DFT results

AlAu3Pd4 (I4/mmm), (100)-oriented surface, film thickness 6.1 Å; PBEsol; surface energy per unit area 1.59 J m⁻²
Cd5OS4 (I-4m2), (100)-oriented surface, film thickness 4.1 Å; SevenNet-0 (machine-learned potential) (remark: doubtful: the cells may differ in a second way, such as a distortion that only some of them made, so their differences needn't come from the stated change); surface energy per unit area 0.27 J m⁻²
Ni5Cu (P4/mmm), (101) surface, 4.8 Å film; PBEsol; surface energy per unit area 2.56 J m⁻²
CaMgCu (Pbcm), (100) surface, 11.4 Å film; LDA (remark: doubtful: it includes the strain energy of another functional's geometry); surface energy per unit area 0.73 J m⁻²
AlInSc4 (P-6m2), (11-20)-oriented surface, film thickness 4.9 Å; r2SCAN; surface energy per unit area 1.23 J m⁻²
NaPSe3 (C2/m), (110)-oriented surface, film thickness 12.0 Å; PBEsol+D3(BJ) (remark: doubtful: it includes the strain energy of another functional's geometry); surface energy per unit area 0.33 J m⁻²
CaRuNiSi2 (I-4m2), (100) surface, 4.0 Å film; MACE-MPA-0 (machine-learned potential); surface energy per unit area 1.47 J m⁻²
Au2InSb (Pmmn), (100)-oriented surface, film thickness 8.7 Å; LDA (remark: doubtful: it includes the strain energy of another functional's geometry); surface energy per unit area 0.98 J m⁻²
IrP2 (P21/c), (010)-oriented surface, film thickness 8.7 Å; PBEsol; surface energy per unit area 2.00 J m⁻²
Pd5Se (C2/m), (010) surface, 8.7 Å film; SevenNet-0 (machine-learned potential); surface energy per unit area 0.84 J m⁻²
SnBiSe3 (P21/m), (010) surface, 8.1 Å film; TM (remark: doubtful: it includes the strain energy of another functional's geometry); surface energy per unit area 0.31 J m⁻²
CoFe5Mn2 (R3m), (11-20)-oriented surface, film thickness 6.0 Å; r2SCAN (remark: doubtful); surface energy per unit area -0.06 J m⁻²